DFT results

Q: What does DFT (r2SCAN) give for GaFe4Ti2As (P4/mmm)?
A: The magnetic moment per atom is 0.00 μ_B/atom.

Q: What does DFT (PBEsol) give for La4Al3 (P6/mmm)?
A: The magnetic moment per atom is 0.00 μ_B/atom.

Task: estimate the DFT (r2SCAN) result for ZrHf3B6 (Amm2).
Answer: magnetic moment per atom 0.00 μ_B/atom

Task: estimate the DFT (r2SCAN) result for LiB4 (Immm).
Answer: magnetic moment per atom 0.00 μ_B/atom